Compound, Symmetry, Case, Theory, Work function [eV]
Ti3Mo2Tc2, Cmcm, (171) slab, r²SCAN, 4.55
TiSb2, Pnma, (100) surface, r²SCAN+rVV10, 4.68